Calculated properties

Ti₂InB₂ (space group Cmmm, orthorhombic) by DFT (r2SCAN) => mean interband ε″ (800–2500 nm) 26
YZr₂Ni₉ (space group P4/mmm, tetragonal) by DFT (r2SCAN) => mean interband ε″ (800–2500 nm) 13
Ba4InP4 (space group P42/nmc) by r²SCAN+rVV10 => mean interband ε″ (800–2500 nm) 3.2
La₃Cu₂Ga₄ (space group C2/m, monoclinic) by DFT (r2SCAN) => mean interband ε″ (800–2500 nm) 34
RhGa₄Al (space group I4/mcm, tetragonal) by DFT (r2SCAN) => mean interband ε″ (800–2500 nm) 34
PrCoAl₄ (space group Pmma, orthorhombic) by DFT (r2SCAN) => mean interband ε″ (800–2500 nm) 33
BaSrCa2Rh (space group P4/mmm) by DFT (r2SCAN) => mean interband ε″ (800–2500 nm) 25
Mg2TiRh3 (space group Cmmm) by DFT (r2SCAN) => mean interband ε″ (800–2500 nm) 36
CoNi (space group I4₁/amd, tetragonal) by DFT (r2SCAN) => mean interband ε″ (800–2500 nm) 33
CoNbTe₂ (space group P2₁/c, monoclinic) by r²SCAN+rVV10 => mean interband ε″ (800–2500 nm) 19
Zr₅Ge₂Sb (space group I4/mcm, tetragonal) by DFT (r2SCAN) => mean interband ε″ (800–2500 nm) 28
PtBi4 (space group I41/a) by r²SCAN+rVV10 => mean interband ε″ (800–2500 nm) 63
Pt₂MnGa (space group P4/mmm, tetragonal) by DFT (r2SCAN) => mean interband ε″ (800–2500 nm) 34
Mg₂Rh₂IrZn₅ (space group P4/mbm, tetragonal) by DFT (r2SCAN) => mean interband ε″ (800–2500 nm) 23
Zr₂Se₂S (space group C2/m, monoclinic) by DFT (r2SCAN) => mean interband ε″ (800–2500 nm) 15
FeOs2Be3 (space group P63/mmc) by DFT (r2SCAN) => mean interband ε″ (800–2500 nm) 69
half-Heusler MgAuSn (space group F-43m, cubic) by DFT (r2SCAN) => mean interband ε″ (800–2500 nm) 13
ScZrPd4Ga2 (space group P-6m2) by DFT (r2SCAN) => mean interband ε″ (800–2500 nm) 26
V₄Mo (space group R-3m, rhombohedral) by DFT (r2SCAN) => mean interband ε″ (800–2500 nm) 43
Ag5Sb (space group P-62m) by DFT (r2SCAN) => mean interband ε″ (800–2500 nm) 24
La₂SnN (space group Cccm, orthorhombic) by r²SCAN+rVV10 => mean interband ε″ (800–2500 nm) 20
TiNbMoAl (space group P4mm) by DFT (r2SCAN) => mean interband ε″ (800–2500 nm) 45
Sr₄Pd₅ZnP₆ (space group Immm, orthorhombic) by DFT (r2SCAN) => mean interband ε″ (800–2500 nm) 19
Ta₂NbIr₃ (space group Imma, orthorhombic) by DFT (r2SCAN) => mean interband ε″ (800–2500 nm) 44
Ca₂AgSn₂ (space group C2/m, monoclinic) by DFT (r2SCAN) => mean interband ε″ (800–2500 nm) 11
TiNbZnIn (space group Pmmm) by DFT (r2SCAN) => mean interband ε″ (800–2500 nm) 33
Zr3GeC (space group Cmcm) by DFT (r2SCAN) => mean interband ε″ (800–2500 nm) 20
PtRhO4 (space group P2/m) by DFT (r2SCAN) => mean interband ε″ (800–2500 nm) 8.4
TiNbC (space group P3m1, trigonal) by DFT (r2SCAN) => mean interband ε″ (800–2500 nm) 32
Ag4Au3Sn (space group Immm) by DFT (r2SCAN) => mean interband ε″ (800–2500 nm) 37
Pt2Cu3Zn (space group Cmmm) by DFT (r2SCAN) => mean interband ε″ (800–2500 nm) 31
PdAg₂Au₃ (space group P2₁/m, monoclinic) by DFT (r2SCAN) => mean interband ε″ (800–2500 nm) 22